formula; symmetry; case; method; remark; defect formation enthalpy ΔHf [eV]
Nb2Rh2InSb; I-42d, #122; Rh_In (q = 0), 24-atom cell, from the pure elements; PET-OMat-S (machine-learned potential); -; 1.99
LiSr2CuO4; P4/mmm; neutral Cu-on-Li antisite, 32-atom cell, from the pure elements; vdW-DF2; -; 1.97
LuF3; Pm-3m, #221; Vac_F (q = 0), 32-atom cell, Lu-rich; DFT (PBEsol); -; 1.31
AlMoCN; P3m1, #156; Vac_C (q = 0), 36-atom cell, from the pure elements; DFT (r2SCAN); -; 0.81
Zr4RhGa; I422, #97; Vac_Rh (q = 0), 24-atom cell, from the pure elements; BLYP; doubtful: it includes the strain energy of another functional's geometry; 2.22
Cd2Hg2Zn3Te7; Cm, #8; Vac_Te (q = 0) (site 5 of 7), 42-atom cell, from the pure elements; DFT (PBEsol); -; 1.67
ordered Sn0.5Ge0.5; P-6m2, #187; Ge_Sn (q = 0) (site 1 of 3), 36-atom cell, Ge-rich; hybrid DFT (HSE06); doubtful: it includes the strain energy of another functional's geometry; 0.23
GaBPSb; P3m1; neutral Ga interstitial, 36-atom cell, from the pure elements; PBEsol+D3; doubtful: it includes the strain energy of another functional's geometry; 3.18
NbMo3S2Se6; P3m1, #156; Mo_i (q = 0), 36-atom cell, from the pure elements; hybrid DFT (HSE06); doubtful: it includes the strain energy of another functional's geometry; 1.28
Cs2ReFBr5; I4mm; neutral Br vacancy (site 1 of 2), 36-atom cell, from the pure elements; r2SCAN+D3(BJ)-ATM; not the ground state; 3.05
Co4NiSi5; P4/m, #83; Si_Co (q = 0), 30-atom cell, from the pure elements; DFT (PBEsol); -; 3.04
Ba2Ir2BGe2; C2/m, #12; Vac_B (q = 0), 28-atom cell, from the pure elements; DFT (PBEsol); -; 1.61
BaEuFe2O5; P4/mmm, #123; Vac_O (q = 0) (site 2 of 2), 36-atom cell, from the pure elements; DFT (r2SCAN); not the ground state; 4.02
Sn4Ge11Si; P3m1; neutral Sn vacancy (site 2 of 4), 48-atom cell, from the pure elements; DFT (PBEsol); -; -0.45
SrAuP; I-4m2, #119; O_i (q = 0), 30-atom cell, from the pure elements; vdW-DF2; doubtful: it includes the strain energy of another functional's geometry; -2.82
Zr3Co2Ga4; P-6, #174; Co_Ga (q = 0) (12-fold site), 27-atom cell, from the pure elements; DFT (r2SCAN); doubtful: the cells may be in different spin or electronic states, so their differences needn't come from the stated change; 1.07
MgScCo4B4; P4/mmm; neutral B-on-Co antisite, 40-atom cell, from the pure elements; hybrid DFT (HSE06); doubtful: it includes the strain energy of another functional's geometry; 1.33
ordered W0.75Mo0.25Ru3; Pmm2, #25; Vac_Ru (q = 0) (site 2 of 8), 32-atom cell, from the pure elements; MACE-MPA-0 (machine-learned potential); -; 2.87
Sn2Ge4SeTe5; Pm, #6; Vac_Te (q = 0) (site 3 of 5), 24-atom cell, from the pure elements; hybrid DFT (HSE06); doubtful: it includes the strain energy of another functional's geometry; 1.30
SrTl2SnCl6; R3, #146; Sr_Tl (q = 0) (site 2 of 2), 30-atom cell, from the pure elements; hybrid DFT (HSE06); -; -2.70
Ca2IrAgC; P4/mmm; neutral C vacancy, 30-atom cell, from the pure elements; DFT (PBEsol); -; 0.89
Ag12In6Sn; R-3, #148; In_Ag (q = 0) (10-fold site), 38-atom cell, from the pure elements; hybrid DFT (HSE06); doubtful: it includes the strain energy of another functional's geometry; -0.11
Zr3SnTe8; P63mc, #186; Ar_i (q = 0), 24-atom cell, from the pure elements; PET-OMAD-S (machine-learned potential); -; 1.94
BeZnSe2; Pmc21, #26; Vac_Se (q = 0) (site 2 of 2), 32-atom cell, from the pure elements; DFT (r2SCAN); -; 3.71
FePd6Zn5; C2/m; neutral He interstitial, 24-atom cell, from the pure elements; BEEF-vdW; doubtful: it includes the strain energy of another functional's geometry; 4.52
Na4Ag2SbBi; Amm2, #38; Bi_Na (q = 0) (site 2 of 2), 32-atom cell, from the pure elements; r2SCAN+rVV10+SOC; doubtful: it includes the strain energy of another functional's geometry; 1.42
Hf12ZrAl3; P4/mmm, #123; Al_Hf (q = 0) (site 2 of 5), 32-atom cell, from the pure elements; SevenNet-0 (machine-learned potential); -; -0.40
Mg9In2Sn; P4/mmm, #123; N_i (q = 0), 24-atom cell, from the pure elements; OFR2; doubtful: it includes the strain energy of another functional's geometry; -1.92
CuGaSnSe4; I-4, #82; Ga_Sn (q = 0), 35-atom cell, from the pure elements; rev-vdW-DF2; doubtful: it includes the strain energy of another functional's geometry; -0.42
Zr3Ta3Al2C4; P3m1; neutral C vacancy (site 4 of 4), 36-atom cell, from the pure elements; hybrid DFT (HSE06); doubtful: it includes the strain energy of another functional's geometry; 2.54
YPdTl; P31m, #157; Vac_Pd (q = 0) (next to 3 Tl and 6 Y), 27-atom cell, from the pure elements; DFT (r2SCAN); -; 1.83
ordered W0.25Mo0.75; Pm-3n, #223; Vac_W (q = 0), 32-atom cell, W-rich; PET-MAD-S 1.6 (machine-learned potential); -; 2.67